- InGaZnO₄ (amorphous, low density, 5.24 g/cm³), In atom (neighbours O at 2.08, 2.09, 2.10 and 2.33 Å; nearest metal Zn at 3.01 Å; 1.84 Å from the defect) with the most spin in its sphere at an O vacancy (charge +1; the missing O was bonded to 2 In and 2 Zn; nearest metals In at 1.8 Å, In at 2.1 Å, Zn at 2.2 Å, Zn at 2.3 Å and Ga at 3.4 Å): DFT (r2SCAN) (remark: not checked against measurements; a learned potential made the glass; this method's Ga and In couplings were 30 to 70% too small in two measured radicals; the isotropic part lacks core polarization; this form is never the stable one in HSE06) A_iso(¹¹⁵In) 3239 MHz, principal value of A(¹¹⁵In) with the smallest magnitude 3139 MHz, ¹¹⁵In hyperfine coupling tensor principal component (intermediate in magnitude) 3142 MHz, principal ¹¹⁵In hyperfine coupling constant of greatest magnitude 3437 MHz
- bare Ru(0001) slab, reaction RuCp2 → C10H9Ru* + H* (by C-H scission; RuCp2 = bis(cyclopentadienyl)ruthenium), 1.01 nm² cell: r2SCAN+rVV10 (remark: this method missed its lab check on barriers; a higher saddle may lie on the way; crowded by its periodic images; the adsorbed molecule has a nearly broken bond) reaction barrier from the adsorbed state 0.63 eV
- Mo(110) with one threefold-site O atom per two top-layer Mo atoms (2×1 periodicity), Ru atom (bonded to 7 C) of intact adsorbed tricarbonyl(2,3-dimethylbutadiene)ruthenium, coverage 0.89 per nm²: r2SCAN ΔSCF on r2SCAN+rVV10 geometries (remark: its lab check passed, but had no case like this; its calibration, in a metal, may not carry over; at best metastable, as a reacted form is lower; less sure for a transition metal in a compound) Ru 3d5/2 XPS peak position on a Fermi-referenced binding-energy scale calibrated with one measured line 280.68 eV
- methyl-terminated amorphous SiO₂ with residual OH (2.8 Si-CH₃ and 1.4 OH per nm²), a model of SiOCH, reaction O-H* + AlHMe2 → O-AlHMe* + CH4 (AlHMe2 = hydridodimethylaluminium), 1.45 nm² cell: r2SCAN+rVV10 (remark: one patch of a glass that a learned potential made; the slab may have a lower form) Bader charge of the reacting O atom at the transition state -1.57 e, Bader charge of the reacting H atom at the transition state 0.54 e, Bader charge of the reacting Al atom at the transition state 2.40 e, Bader charge of the reacting C atom at the transition state -0.70 e